Simulation summary

Formula  Space group  System  Method  Result
CrMnS4  P-3m1, trigonal  2 + 2 superlattice  rev-vdW-DF2  density of states within about 0.4 eV of the Fermi level 0.337 states/eV per atom; spin polarisation near the Fermi level 59.99 %; largest spin moment on one atom 1.141 μB
FeGaMn2  P4/mmm, tetragonal  -  PBEsol+DMFT  largest lasting moment of a d shell in the paramagnet 2.082 μB; largest instantaneous moment of a d shell 2.735 μB
Co2FeZn  Fm-3m, cubic  -  r²SCAN  formation energy -0.06 eV/atom
Fe4NbPt2Ta  P4/mmm, tetragonal  1 + 1 superlattice  WC  density of states within about 0.4 eV of the Fermi level 0.894 states/eV per atom; spin polarisation near the Fermi level -46.35 %; largest spin moment on one atom 1.606 μB